Calculated properties

According to MS-PBEl, the point defect Pd_Au in A15 V3Au (on 1 of 8 sublattice sites) has a density of states N(E) averaged over approximately E_F ± 0.4 eV of 1.131 states/eV per atom, a spin polarization ratio near the Fermi energy of 19.15 %, a total spin moment per cell of 14.25 μ_B and a largest atomic spin magnetic moment of 0.572 μ_B. At the PBEsol level, the (101) surface of V8Cr (I4/mmm) (5.6 Å film) shows a density of states N(E) averaged over approximately E_F ± 0.2 eV of 1.449 states/eV per atom. According to OFR2, the point defect Ta_Zr in Zr3Mo3N4 (R32) (on 1 of 12 sublattice sites) has a density of states N(E) averaged over approximately E_F ± 0.4 eV of 0.524 states/eV per atom. According to OFR2, the neutral point defect Sb_Au in AuInSb (F-43m) (supercell of 48 atoms) has a density of states N(E) averaged over approximately E_F ± 0.4 eV of 0.489 states/eV per atom. At the HISS level, the (010) surface of In2PAs (Pmn21) (17.0 Å film) (remark: doubtful: it includes the strain energy of another functional's geometry) shows a surface formation energy of 0.64 J m-2. At the r2SCAN level, CsNaPtAs2 (Cmcm) shows a hole effective mass (harmonic mean over directions) of 0.555 m_e. According to PBEsol, the neutral point defect V_Se (site 1 of 3) in a sheet of ZrSnSe4 (36-atom simulation cell, with respect to the elemental phases) (remark: doubtful) has a formation energy E_f of 2.09 eV. According to mTASK, the point defect Tl_Hg in Cd3Hg2S3Se2 (C2) (on 1 of 6 sublattice sites) (remark: doubtful) has a computed widest band gap in the vicinity of the Fermi level of 0.966 eV. At the LDA level, AgCuAl3 (P-3m1) shows a density of states N(E) averaged over approximately E_F ± 0.4 eV of 0.305 states/eV per atom. At the r2SCAN level, Lu substituting for Ta in Ba2LaTaO6 (R-3) (1 in 4) shows a lattice parameter a of 6.179 Å, a c lattice constant of 14.88 Å, a mean dopant-site bond length (CN = 6) of 2.146 Å and an atomic volume change ΔΩ/Ω_0 of 1.261 %. According to HISS, InGaAl2P4 (P-4m2) has a computed widest band gap in the vicinity of the Fermi level of 2.515 eV and a computed energy gap between occupied and unoccupied states of 2.515 eV. At the PBEsol level, the (110) surface of Cs2TaBr6 (Fm-3m) (15.1 Å film) shows a WF of 3.83 eV.